Simulation summary

monoclinic Ta2ScLuO8 in P2, #3; DFT (PBE) (remark: doubtful); me*: 1.93 m0
hexagonal MoWS4 in P-6m2, #187; DFT-LDA; me*: 0.51 m0
Si5GeN8 in Pm, +2.4% uniaxial strain along [010], other dimensions held; GFN1-xTB (tight binding); me*: 0.88 m0
tetragonal MnMgSe2 in P-4m2, #115; TPSS; me*: 1.08 m0
rutile HfO2; GLLB-SC; me*: 0.85 m0
K2TlScBr6 in Fm-3m, at 2 GPa; DFT (PBE); me*: 1.05 m0
rhombohedral Cd2SSe in R3m, #160, +5.4% shear, axes [11-20] and [0001]; DFT (PBE) (remark: doubtful: the differences between the cells may be largely numerical noise or rounding); me*: 0.08 m0
tetragonal NbYO4 in P-4m2, #115, at p = 3 GPa; revPBE (remark: doubtful); me*: 0.64 m0
orthorhombic GaB3N2P2 in Pmm2, #25; rVV10; me*: 0.51 m0
orthorhombic SnO in Cmc21, #36; SCAN; me*: 0.28 m0
Ba2InNbO6 in P4/mmm; DFT (PBE) (remark: doubtful: the gap is so narrow that the bands may be inverted); me*: 0.46 m0
rhombohedral GaInO3 in R3c, #161, uniaxial [0001] strain of +4.5%, laterally clamped; PBE+D3; me*: 0.17 m0